Simulation summary

Within r2SCAN meta-GGA, Li<sub>4</sub>Rh<sub>2</sub>La (space group #139) is found to have a density of states within about 0.2 eV of the Fermi level of 0.796 states/eV per atom.
Within HSE06 hybrid DFT, Zn<sub>4</sub>CuAu (space group #12) is found to have a density of states within about 0.2 eV of the Fermi level of 0.207 states/eV per atom.